Computed values

TaNbO5 (P21/m), (010) surface, 5.8 Å film / PBE / ionization potential (IP) 6.21 eV